Simulation summary

formula  space group  method  axial strain εa (%) at a volume strain of 1%  per cent change in b-axis length for a unit-cell volume change of 1 per cent  percent expansion of the c axis for 1% volume expansion
WO(P2O7)  C2/m  r2SCAN+rVV10  0.91  0.04  0.01